{"formula": "BaZnO₂", "sg": "Cmcm, no. 63", "case": "+2% biaxial strain in the (010) plane, other dimensions held", "xc": "PBEsol+D3(BJ)", "theoretical smallest direct gap [eV]": 2.212}
{"formula": "In₃GaSe₂S₂", "sg": "Cm, no. 8", "xc": "rVV10", "theoretical smallest direct gap [eV]": 1.111}
{"formula": "InMoO₄F", "sg": "C2/m, no. 12", "case": "at 1.5 GPa", "xc": "DD-RSH-CAM", "theoretical smallest direct gap [eV]": 7.617}
{"formula": "lithium niobate-type ZnGeO₃", "case": "+5.4% shear strain between [1-100] and [11-20]", "xc": "HSE06", "theoretical smallest direct gap [eV]": 3.605}
{"formula": "TlF", "sg": "P4/nmm, no. 129", "case": "at 0.5 GPa", "xc": "HSE06", "theoretical smallest direct gap [eV]": 3.786}
{"formula": "HfGeO₄", "sg": "I4₁/a, no. 88", "case": "+2.4% uniaxial strain along [100], other dimensions held", "xc": "r²SCAN+D3(BJ)+SOC", "theoretical smallest direct gap [eV]": 4.891}
{"formula": "Sr₃Bi₂", "sg": "P-3m1, no. 164", "xc": "HSE06", "theoretical smallest direct gap [eV]": 0.623}
{"formula": "TiPt₂S₃Se₃", "sg": "Cm, no. 8", "case": "-1.5% biaxial strain in the (001) plane", "xc": "LDA", "theoretical smallest direct gap [eV]": 0.383}
{"formula": "Sr2Mg3O5", "sg": "Immm", "case": "+1.6% uniaxial strain along [001], other dimensions held", "xc": "r²SCAN+D3(BJ)-ATM", "theoretical smallest direct gap [eV]": 2.434}
{"formula": "wurtzite CdSe", "sg": "P6₃mc, no. 186", "case": "-1% biaxial strain in the (10-10) plane", "xc": "PBEsol", "theoretical smallest direct gap [eV]": 0.527, "observed": "unstrained CdSe (wurtzite, P63mc): band gap 1.73 eV"}
{"formula": "Sn₂ZrS₃Se₃", "sg": "P3m1, no. 156", "case": "at 2 GPa", "xc": "HSE06+D3(BJ)", "theoretical smallest direct gap [eV]": 1.509}
{"formula": "InGaAl4N6", "sg": "P3m1", "xc": "r²SCAN0", "theoretical smallest direct gap [eV]": 3.533}